{"compound": "Si₂GeSn", "space_group": "P3m1, no. 156", "system": "under 2 GPa pressure", "method": "GFN1-xTB (tight binding)", "remark": "without LO-TO splitting", "highest Γ-point phonon frequency [cm⁻¹]": 456}
{"compound": "Cu2InGaO4", "space_group": "C2/m", "system": "at 5 GPa", "method": "DFT (PBEsol)", "remark": "without LO-TO splitting", "highest Γ-point phonon frequency [cm⁻¹]": 707}